Crystal  System  Theory  Remark  Initial-state O 1s binding-energy shift (relative to its element's mean in the defect-free film) [eV]  Initial-state O 1s binding-energy shift (relative to the same atom without the defect) [eV]
a-InGaZnO4 (cooling rate 3 K/ps)  O atom (bonded to 3 In; 3.73 Å from the defect) at interstitial H (charge -1; as H on metal; nearest metals In at 1.8 Å, Zn at 1.9 Å, Zn at 2.1 Å, Zn at 2.3 Å and In at 3.2 Å)  r2SCAN  not checked against measurements; a learned potential made the glass; usually not the lowest form at this charge; includes a lasting rearrangement of the glass; without the cell's charged background, about 0.2 eV higher per unit of positive charge; with the core hole its sign may differ  -0.48  0.09